Simulation summary

Formula, Symmetry, Case, Functional, Result
Ru3Pb2Se2 (ruthenium lead selenide), R-3m, -, PBEsol, net spin moment 0.16 μB per atom
ordered Si1.5Ge0.5C, P3m1, under 1.5 GPa pressure, GFN1-xTB (tight binding), cell volume per atom 14.9 Å³/atom
L12 Ag3In, Pm-3m, -, r2SCAN, formation energy from the elements -0.03 eV/atom
ZrTaGe2 (zirconium tantalum germanide), Pmmm, -, PBEsol, cell volume per atom 17.5 Å³/atom